First-principles data

compound	symmetry	case	theory	result
La2Pd2In	P4/mbm	-	r²SCAN	permittivity at 633 nm (ε1) -2.0; permittivity at 633 nm (ε2) 14
NiPdAu	P4/nmm	-	r²SCAN	states at Fermi level with spin-orbit coupling 0.55 per eV per atom
Cs3Pm2TmTe6	C2/m	-	r²SCAN+rVV10	electron density of states mass 1.2 m_e; effective density of conduction states at 300 K 3.4e+19 per cm³; distance to the next conduction band 0.27 eV; hole mass 0.54 m_e; hole density of states mass 1.1 m_e; effective density of valence states at 300 K 2.8e+19 per cm³
TlBa₂TaO₆	I4/m, #87	-	r²SCAN	mean electron mass 0.36 m_e
Gd₃YAu₄	Pmm2, #25	-	r²SCAN	electrons per atom (filled shells, Au 5d) 9.5; band centre from the Fermi level (filled shells, Au 5d) -5.15 eV
Rb₂OsO₂F₄	C2/m, #12	-	r²SCAN	mean Bader basin volume (Rb) 24.1 Å³; mean Bader basin volume (Os) 10.3 Å³; mean Bader basin volume (O) 15.6 Å³; mean Bader basin volume (F) 14.4 Å³
KNaMgTe₂	I-4m2, #119	-	r²SCAN+rVV10	energy of formation -1.09 eV/atom
LiEuAsS3	P21/c	-	r²SCAN	resistivity times mean free path along worst axis 899 ×10⁻¹⁶ Ω m²; spin polarisation of current -11 %
CaNiP₂	I-4m2, #119	-	r²SCAN	energy of formation -0.85 eV/atom
Sr₂Pd₂Sb₃	Cmcm, #63	-	r²SCAN+rVV10	nearest neighbours (Pd–Sb) 2.71 Å; nearest neighbours (Sr–Pd) 3.16 Å; nearest neighbours (Sr–Sb) 3.28 Å
C₆H₅BKN₃	P-1, #2	-	r²SCAN+rVV10	mean Bader charge (K) 0.89 e; mean Bader charge (B) 2.04 e; mean Bader charge (C) 0.18 e; mean Bader charge (N) -1.39 e; mean Bader charge (H) 0.03 e
CmNi₂Pt₃	P6/mmm, #191	-	r²SCAN	absorption of a small sphere in water (400 to 700 nm) 15 μm²/μm³; absorption of a small sphere in water (700 to 1350 nm) 3.6 μm²/μm³
Mg₂IrSi	P6₃/mmc, #194	-	r²SCAN	energy of formation -0.64 eV/atom
Sc₃Ru₄In	R-3m, #166	99Ru nuclear gamma resonance (NGR) spectrum	r²SCAN	mean isomer shift against Ru metal -0.32 mm/s
LiTl₂MnBr₆	P2₁/c, #14	-	r²SCAN+U+rVV10	magnetisation 0.17 T
Y₂MgSnN	P4/mmm, #123	-	r²SCAN	mean Bader charge (Y) 1.60 e; mean Bader charge (Mg) 1.56 e; mean Bader charge (Sn) -2.52 e; mean Bader charge (N) -2.24 e
LaAuN	I4/mmm, #139	-	r²SCAN	bulk modulus 92 GPa
perovskite CaTcO₃	-	-	r²SCAN	mean spins with what they induce (Tc) 2.61 μB
Hf₃Mo₂Pt	P-3m1, #164	-	r²SCAN	electrons per atom (filled shells, Hf 5d) 2.9; band centre from the Fermi level (filled shells, Hf 5d) -2.11 eV; electrons per atom (filled shells, Mo 4d) 5.5; band centre from the Fermi level (filled shells, Mo 4d) -1.44 eV; electrons per atom (filled shells, Pt 5d) 8.7; band centre from the Fermi level (filled shells, Pt 5d) -4.28 eV
GeI₃Br₄	Amm2, #38	-	r²SCAN+rVV10	nearest neighbours (Ge–Br) 2.28 Å; nearest neighbours (I–I) 2.91 Å
Pb₂AcPaS₆	R3, #146	-	r²SCAN+rVV10	nearest neighbours (Pa–S) 2.64 Å; nearest neighbours (Pb–S) 2.89 Å; nearest neighbours (Ac–S) 2.92 Å
CaSbF₅	Cc, #9	-	r²SCAN + SOC	valence spin splitting 1 meV; conduction spin splitting 11 meV; conduction spin splitting coefficient α 0.23 eV Å
C8H16Br4S2Te	P21/c	-	r²SCAN+rVV10 shifted to the HSE06 gap	refractive index at 589 nm (at 33° from a) 2.32; refractive index at 589 nm (at 53° from c) 2.42; refractive index at 589 nm (along b) 2.50
AgBi₂GeTe₄	P2/m, #10	-	r²SCAN+rVV10	absorption of a small sphere in water (400 to 700 nm) 7.2 μm²/μm³; absorption of a small sphere in water (700 to 1350 nm) 2.7 μm²/μm³
CaLa₂In₃Te₆	C2/m, #12	-	r²SCAN+rVV10	field gradient Vzz (Ca) -0.17 ×10²¹ V/m²; field gradient's asymmetry (Ca) 0.40; quadrupole coupling size (Ca) 0.163 MHz; highest NQR line (Ca) 0.034 MHz; field gradient Vzz (La) 0.47 ×10²¹ V/m²; field gradient's asymmetry (La) 0.89
Cs₄GeCl₆	R-3c, #167	-	r²SCAN+rVV10	energy above hull 25 meV/atom; cohesive energy 3.35 eV/atom; density 3.49 g/cm³
ordered LaNi₂In₀.₅Ga₁.₅	P-4m2, #115	-	r²SCAN	volume 18.1 Å³/atom
MgCoNiSn	F-43m, #216	-	r²SCAN + SOC	spin magnetisation 0.29 T
Hg₃(AsO₄)Cl	P2₁3, #198	-	r²SCAN	electrons per atom (filled shells, O 2p) 5.1; band centre from the valence band top (filled shells, O 2p) -2.75 eV; electrons per atom (filled shells, Cl 3p) 5.7; band centre from the valence band top (filled shells, Cl 3p) -1.32 eV
La₅Sn	Cmmm, #65	-	r²SCAN	energy of formation -0.33 eV/atom
AgVAsO₆	C2/c, #15	-	r²SCAN	energy above hull 73 meV/atom; cohesive energy 4.50 eV/atom; density 5.44 g/cm³
TiPd₂Zn₃	P4mm, #99	-	r²SCAN	largest spin moment within a sphere 0.50 μB